First-principles data

Experimentally, Cu2CdSiS4 (orthorhombic, Pmn21) has a band gap of 2.45 eV. Experimentally, Cu2CdSiS4 (wurtz-stannite, Pmn21) has a band gap of 2.45 eV (300 K, indirect).
Q: What does hybrid DFT (HSE06) give for Cu2CdSiS4 (space group I-42m)?
A: The calculated minimum direct band gap is 2.33 eV and the calculated band gap with SOC is 2.31 eV.

Q: What does RPBE give for the (0001) surface plane of Li3YNi8 (space group R3m) (slab: large)?
A: The E_ads(F) from RPBE is -1.638 eV.